First-principles data

Task: estimate the optB88-vdW//rev-vdW-DF2 result for MoO2Cl2(ads) on Si-precovered Mo(110) with an Si areal density of 10.7 × 10^14 cm⁻² (slab cell with a surface area of 1.12 nm²) (remark: the same calculation in rev-vdW-DF2 missed its lab check on clean surfaces; an adsorbed state may be short-lived).
Answer: surface binding energy of the adsorbate, Eb (negative if bound) -2.15 eV

Q: What does GGA-PBEsol give for wurtzite AlN with B on 2.08% of the cation sites (stress-free, one quasi-random Al47BN48 cell)?
A: The c-axis longitudinal speed of sound under open-circuit conditions is 10.88 km/s.

Task: estimate the transition-state theory on r2SCAN+rVV10 result for the reaction Si-CH3 + H2O → Si-OH + CH4 of one molecule with one Si-CH3 bond in Si36N22C28H54 model of a-SiCN:H at 39 at% H (at one 1.85 Å Si–C linkage selected for a low-energy final state, target Si bonded to 2 N and 2 C, leaving C to 3 H and 1 Si, with Si–C–X angles of 108°, 110° and 114°) (remark: not checked against measurements; the glass is a bond-switching model; no tunnelling or back reaction).
Answer: log10 of the attempt frequency in s⁻¹ at 25 °C, including the zero-point energy factor 13.3, log10 of the first-order rate constant in s⁻¹ at 400 °C for a molecule adjacent to the bond -10.0, log₁₀ of the pseudo-first-order rate constant per bond in s⁻¹, in equilibrium with gas at 1 bar and 400 °C -13.7, log10 of the attempt frequency in s⁻¹ at 400 °C, including the zero-point energy factor 12.2, log10 of the first-order rate constant in s⁻¹ at 900 °C for a molecule adjacent to the bond -0.9 and log₁₀ of the pseudo-first-order rate constant per bond in s⁻¹, in equilibrium with gas at 1 bar and 900 °C -5.6

Task: estimate the harmonic transition-state theory on r2SCAN+rVV10//rev-vdW-DF2 result for the reaction Ni(acac)* → Ni* + acac* on Al/Ni-terminated NiAl(110) precovered with 12.8 Al per nm² (0.94 nm² cell, acac: acetylacetonate) (remark: the same calculation in rev-vdW-DF2 missed its lab check on clean surfaces' barriers; the surface itself rearranges).
Answer: log10 of the backward rate constant in site⁻¹ s⁻¹ at 300 °C and unit coverages 3.2

Task: estimate the r2SCAN+rVV10 result for one Ar atom in a-Ta2O5 (at the transition state in the bottleneck of one simulation cell, within a ring of 5 Ta and 5 O, centered 1.99 Å from the nearest atom of the unperturbed glass, shortest contact Ar···O 2.47 Å) (remark: a learned potential made the glass; bonds of the glass change).
Answer: rigid-host harmonic ω_max of the guest 280 cm⁻¹ and rigid-host harmonic frequency ω of guest mode 2 (in descending order of frequency) 260 cm⁻¹

Q: What does PBEsol ΔSCF on HSE06 geometries give for an O atom (bonded to 1 Si at 1.62 Å and 1 Zr at 2.06 Å with an angle of 120°; 2.5 Å from the defect's centre; 0.5 Å into the amorphous SiO2 from the interface) at an O vacancy (charge 0; 1.8 Å into the orthorhombic Hf0.5Zr0.5O2 from the interface) in a stack of orthorhombic Hf0.5Zr0.5O2(100) film on an amorphous SiO2 substrate (remark: atoms' shifts narrowly missed their lab check; one small model of the interface; the alloy is an ordered stand-in)?
A: The defect-induced shift in the O 1s binding energy of the same atom is -0.07 eV, the O 1s core-level shift in the initial-state approximation, with respect to the same atom in the absence of the defect is 0.14 eV and the contribution of final-state screening to the oxygen 1s XPS shift compared with the same atom without the defect is -0.21 eV.

Task: estimate the GGA-PBEsol result for polar o-Hf0.5Zr0.5O2 with 3.12% of the cations replaced by Ca and 1.56% of the O sites left vacant as compensation (coherently strained (111) film, 0% biaxial, disorder represented by one Zr16Hf15CaO63 quasirandom cell, single ferroelectric domain, 1-axis long, 3-axis parallel to the fluorite-referenced polarization) (remark: not checked against measurements).
Answer: elastic stiffness coefficient c44 (Voigt notation) 81 GPa, elastic stiffness coefficient c55 (Voigt notation) 80 GPa and elastic stiffness coefficient c66 (Voigt notation) 114 GPa

Task: estimate the rev-vdW-DF2 result for the reaction RuCp2* + O* → Ru(cyclo[CCHCHCHCH])(Cp)* + OH* on Ru(10-15).
Answer: r(C···H) of the scissile bond in the transition structure 1.44 Å, H-O bond length in the transition state (forming bond) 1.30 Å, rigid-slab imaginary frequency at the first-order saddle point, given as a positive number 1680 cm⁻¹, q_ads(TS), net Bader charge -1.38 e and zero-point vibrational energy correction to the forward reaction barrier -0.17 eV